Computed values

* AlN (aluminum nitride) [P6_3mc], ordered alloy with Fe substituting for 1 of 8 Al atoms, wurtzite, charge-neutral Al7FeN8 supercell, space group P3m1, uniaxial tension along [0001], other stress components relaxed: DFT-r2SCAN transverse strain ε_[2-1-10] under an applied tensile strain of 15% -1.6 %, transverse strain ε_[2-1-10] under an applied tensile strain of 17.5% -1.5 %
* cubic Al (aluminum) [Fm-3m], [100] tensile test under a steady hydrostatic tensile preload of 2 GPa, otherwise free to deform, stress and strain zeroed after preloading: DFT-r2SCAN transverse strain ε_[010] under an applied tensile strain of 1% -0.3 %, transverse strain ε_[010] under an applied tensile strain of 2.5% -0.7 %, transverse strain ε_[010] under an applied tensile strain of 5% -1.4 %, transverse strain ε_[010] under an applied tensile strain of 7.5% -1.9 %, transverse strain ε_[010] under an applied tensile strain of 10% -2.3 %, transverse strain ε_[010] under an applied tensile strain of 12.5% -2.7 %
* cubic Si (silicon) [Fd-3m], pulled along [100] under a steady isostatic pressure of 8 GPa, otherwise free to deform, stress and strain zeroed after pressurization: DFT-r2SCAN ε_trans (⊥ load, ⊥ [010]) at ε_axial = +15% -3.8 %, ε_trans (⊥ load, ⊥ [010]) at ε_axial = +17.5% -4.3 %, ε_trans (⊥ load, ⊥ [010]) at ε_axial = +20% -4.7 %
* cubic CoSi2 (cobalt disilicide) [Fm-3m], fluorite structure, [100] tension at a constant hydrostatic pressure of 4 GPa, other stress components relaxed, stress and strain relative to the hydrostatic state: DFT-r2SCAN (remark: run without spin, though a magnetic state lies lower at the highest stress; past the first instability in r2SCAN) transverse strain ε_[010] under an applied tensile strain of 45% -9.5 %, transverse strain ε_[010] under an applied tensile strain of 47.5% -9.7 %, transverse strain ε_[010] under an applied tensile strain of 50% -9.9 %, transverse strain ε_[010] under an applied tensile strain of 52.5% -10.1 %, transverse strain ε_[010] under an applied tensile strain of 55% -10.3 %, transverse strain ε_[010] under an applied tensile strain of 57.5% -10.4 %
* cubic Ta (tantalum metal) [Im-3m], [110] compression with full transverse and shear relaxation: DFT-r2SCAN lateral strain ε_lat parallel to [001] at 11.2% axial shortening 7.8 %, lateral strain ε_lat parallel to [001] at 12% axial shortening 9.0 %, lateral strain ε_lat parallel to [001] at 12.5% axial shortening 9.9 %, lateral strain ε_lat parallel to [001] at 13% axial shortening 10.7 %, lateral strain ε_lat parallel to [001] at 14% axial shortening 12.6 %
* hexagonal TaN (tantalum mononitride) [P-6m2], WC prototype, [10-10] tensile loading, all other stresses zero: DFT-r2SCAN transverse strain ε_[-12-10] under an applied tensile strain of 1% -0.3 %, transverse strain ε_[-12-10] under an applied tensile strain of 2.5% -0.6 %, transverse strain ε_[-12-10] under an applied tensile strain of 5% -1.1 %, transverse strain ε_[-12-10] under an applied tensile strain of 7.5% -1.5 %, transverse strain ε_[-12-10] under an applied tensile strain of 10% -1.9 %, transverse strain ε_[-12-10] under an applied tensile strain of 12.5% -2.2 %
* cubic Ir (iridium) [Fm-3m], [111] compression with full transverse and shear relaxation: DFT-r2SCAN (remark: past the first instability in r2SCAN) lateral strain ε_lat parallel to [1-10] at 10% axial shortening 3.3 %, lateral strain ε_lat parallel to [1-10] at 12% axial shortening 4.5 %, lateral strain ε_lat parallel to [1-10] at 14% axial shortening 6.2 %, lateral strain ε_lat parallel to [1-10] at 14.5% axial shortening 6.7 %, lateral strain ε_lat parallel to [1-10] at 16% axial shortening 8.3 %, lateral strain ε_lat parallel to [1-10] at 18% axial shortening 14.1 %
* cubic TiN (titanium mononitride) [Fm-3m], tensile axis ∥ [221], all other σ_ij = 0: DFT-r2SCAN transverse strain ε_[1-10] under an applied tensile strain of 1% -0.3 %, transverse strain ε_[1-10] under an applied tensile strain of 2.5% -0.7 %, transverse strain ε_[1-10] under an applied tensile strain of 5% -1.3 %, transverse strain ε_[1-10] under an applied tensile strain of 7.5% -1.8 %, transverse strain ε_[1-10] under an applied tensile strain of 10% -2.2 %, transverse strain ε_[1-10] under an applied tensile strain of 12.5% -2.7 %